Computed values

[r²SCAN+rVV10//rev-vdW-DF2] N2H4 adsorbed on Mo(110) precovered with 4.5 N(CH3)2 per nm², 1.12 nm² cell (remark: the same calculation in rev-vdW-DF2 missed its lab check on clean surfaces; the layer rearranges into a higher form than its reference, and a lower one may exist): ΔE_ads (negative for stable adsorption) = -0.77 eV, E_ads − E_ads(clean surface), positive if weaker = 1.10 eV
[r²SCAN+rVV10//rev-vdW-DF2] TiCl4 adsorbed on Al-terminated γ-TiAl(110) precovered with 17.5 Al per nm², 1.37 nm² cell (remark: the same calculation in rev-vdW-DF2 missed its lab check on clean surfaces; the slab's lower magnetic state isn't used): ΔE_ads (negative for stable adsorption) = -0.85 eV, E_ads − E_ads(clean surface), positive if weaker = 1.78 eV
[rev-vdW-DF2//r²SCAN+rVV10] WCl5 on pristine rutile-type TiO2(110), molecular adsorbate, areal density 0.87 nm⁻² (remark: not checked against measurements; the gap nearly closes, so it's sensitive to the cell and method; depends on the slab's thickness; at best metastable, as a reacted form is lower in r2SCAN+rVV10): binding energy to the surface (negative if bound) = -1.29 eV
[r²SCAN+rVV10] EtSH adsorbed on fluorinated α-Al2O3(0001), with 5.1 terminal F and 5.1 bridging F per nm², molecular adsorbate, areal density 0.73 nm⁻² (remark: not checked against measurements): binding energy to the surface (negative if bound) = -1.06 eV
[r²SCAN+rVV10] graphite(0001) surface with ZrCl4 adsorbed, molecular adsorbate, areal density 0.77 nm⁻² (remark: not checked against measurements): binding energy to the surface (negative if bound) = -0.49 eV
[ωB97M-V//r²SCAN+rVV10] B2H6 adsorbed on GaN(0001), with NH2 on three in four of the top Ga atoms and NH3 on the rest, coverage 0.95 per nm², intact (remark: not checked against measurements; the slab has an unscreened polarization field): binding energy to the surface (negative if bound) = -0.28 eV
[r²SCAN+rVV10//rev-vdW-DF2] SiH3CH3 at the Si-terminated (111) surface of CoSi2 precovered by 0.7 iPr-dad per nm², 1.49 nm² cell, iPr-dad: 1,4-diisopropyl-1,4-diazabutadiene (remark: the same calculation in rev-vdW-DF2 missed its lab check on clean surfaces): ΔE_ads (negative for stable adsorption) = -0.37 eV
[rev-vdW-DF2] adsorbed I atom on the Si-terminated Mo3Si(110) surface precovered with 7.4 Br atoms/nm², 1.35 nm² of surface per periodic cell (remark: this method missed its lab check on clean surfaces; the layer rearranges into a higher form than its reference, and a lower one may exist): ΔE_ads (negative for stable adsorption) = -1.45 eV, E_ads − E_ads(clean surface), positive if weaker = 1.11 eV
[r²SCAN+rVV10//rev-vdW-DF2] Rh(acac)(CO)2 on Rh(211) at a precoverage of 5.6 Al per nm², 1.78 nm² cell, acac: acetylacetonate (remark: the same calculation in rev-vdW-DF2 missed its lab check on clean surfaces; it may split as it lands; the slab's lower magnetic state isn't used): ΔE_ads (negative for stable adsorption) = -6.14 eV
[HSE06-D3//r²SCAN+rVV10] OH on C-type (bixbyite) Y2O3(111) after fluorination to 9.3 F per square nanometre, molecular adsorbate, areal density 0.52 nm⁻² (remark: not checked against measurements; the program warned about an electronic state; a self-trapped state could be lower; the gap nearly closes, so it's sensitive to the cell and method; one of several forms of this termination; a bond of the surface opens): binding energy to the surface (negative if bound) = -0.77 eV
[RPBE//rev-vdW-DF2] AlH(CH3)2 adsorbed on Al/Co-terminated CoAl(110) precovered with 14.3 Al per nm², 0.91 nm² cell (remark: the same calculation in rev-vdW-DF2 missed its lab check on clean surfaces; it may split as it lands): ΔE_ads (negative for stable adsorption) = -1.20 eV
[ωB97M-V//r²SCAN+rVV10] Hf(NMe2)4 adsorbed on fluorinated monoclinic ZrO2(001), with 7.5 bridging F per nm², molecular adsorbate, areal density 0.93 nm⁻² (remark: not checked against measurements): binding energy to the surface (negative if bound) = -3.65 eV
[optB88-vdW//rev-vdW-DF2] Al(CH3)2Cl adsorbed on Al-terminated RuAl(100) precovered with 1.9 dmbd per nm², 1.61 nm² cell, dmbd: 2,3-dimethylbutadiene (remark: the same calculation in rev-vdW-DF2 missed its lab check on clean surfaces): ΔE_ads (negative for stable adsorption) = -1.64 eV
[rev-vdW-DF2] CH3CH2I on F/Ru(0001) at an F precoverage of 11.8 atoms/nm², 1.02 nm² of surface per periodic cell (remark: this method missed its lab check on clean surfaces): ΔE_ads (negative for stable adsorption) = -1.37 eV, E_ads − E_ads(clean surface), positive if weaker = 0.06 eV
[rev-vdW-DF2//r²SCAN+rVV10] clean monoclinic HfO2(-111) substrate after HI adsorption, molecular adsorbate, areal density 0.76 nm⁻² (remark: not checked against measurements; at best metastable, as a reacted form is lower in r2SCAN+rVV10): binding energy to the surface (negative if bound) = -0.47 eV
[rev-vdW-DF2//r²SCAN+rVV10] SiH3(NiPr2) adsorbed on H-terminated Si(110), with one H on each top Si atom, molecular adsorbate, areal density 0.80 nm⁻² (remark: not checked against measurements): binding energy to the surface (negative if bound) = -0.43 eV
[RPBE//rev-vdW-DF2] Cl adsorbed on the Si-terminated (112) surface of tetragonal WSi2 with 9.6 preadsorbed F atoms per nm², 1.24 nm² of surface per periodic cell (remark: the same calculation in rev-vdW-DF2 missed its lab check on clean surfaces; the surface itself rearranges; the layer rearranges into a higher form than its reference, and a lower one may exist; may include a further rebuilding of the surface): ΔE_ads (negative for stable adsorption) = -2.75 eV, E_ads − E_ads(clean surface), positive if weaker = 0.74 eV
[RPBE//rev-vdW-DF2] Ni(EtCp)2 adsorbed on Ni/Si-terminated NiSi(111) precovered with 3.9 I per nm², 1.54 nm² of surface per periodic cell (remark: the same calculation in rev-vdW-DF2 missed its lab check on clean surfaces): ΔE_ads (negative for stable adsorption) = 0.37 eV, E_ads − E_ads(clean surface), positive if weaker = 0.96 eV
[r²SCAN+rVV10//rev-vdW-DF2] SiF4/Pt(111) (remark: the same calculation in rev-vdW-DF2 missed its lab check): ΔE_ads (negative for stable adsorption) = -0.34 eV, formation energy (gas-phase references: HF, SiH4, H2) = -5.87 eV
[rev-vdW-DF2] PF3 adsorbed on the mixed aluminum/rhodium-terminated (110) face of RhAl already covered with 5.9 Al(CH3) species per square nanometer, 1.01 nm² of surface per periodic cell (remark: this method missed its lab check on clean surfaces; the layer rearranges into a higher form than its reference, and a lower one may exist): ΔE_ads (negative for stable adsorption) = -0.90 eV, E_ads − E_ads(clean surface), positive if weaker = 0.84 eV
[RPBE//rev-vdW-DF2] additional Cl atom adsorbed on the Si-terminated (10-12) surface of TaSi2 carrying 9.2 preadsorbed Cl per nm², 1.53 nm² of surface per periodic cell (remark: the same calculation in rev-vdW-DF2 missed its lab check on clean surfaces; the surface itself rearranges; the layer rearranges into a higher form than its reference, and a lower one may exist; an adsorbed state may be short-lived; the layer has a lower arrangement that the search missed; may include a further rebuilding of the surface; the layer is metastable): ΔE_ads (negative for stable adsorption) = -1.63 eV, E_ads − E_ads(clean surface), positive if weaker = 1.48 eV
[rev-vdW-DF2] SiCl4 adsorbed on Si-terminated tetragonal MoSi2(112) precovered with 14.5 F per nm², 1.24 nm² cell (remark: this method missed its lab check on clean surfaces; the surface itself rearranges; the layer has a lower arrangement that the search missed; may include a further rebuilding of the surface): ΔE_ads (negative for stable adsorption) = -0.40 eV, E_ads − E_ads(clean surface), positive if weaker = 0.01 eV
[ωB97M-V//r²SCAN+rVV10] PH3 adsorbed on α-cristobalite SiO2(101) with 4.9 Cl per nm², coverage 0.61 per nm², intact (remark: not checked against measurements): binding energy to the surface (negative if bound) = -0.26 eV
[HSE06-D3//r²SCAN+rVV10] Si2H6 adsorbed on Ge(100)-(2×1) with one OH and one H per dimer, all OH on the same side of the row, molecular adsorbate, areal density 0.78 nm⁻² (remark: not checked against measurements; at best metastable, as a reacted form is lower in r2SCAN+rVV10): binding energy to the surface (negative if bound) = -0.55 eV